Calculated properties

Calculations on ZrTiSe4 (space group P2/m) ((100) in-plane biaxial strain of +1.5%) with PBE+D3(BJ) yield a maximum first-shell Zr–neighbour separation r_max of 2.674 Å and a (100) out-of-plane strain of -0.743 %.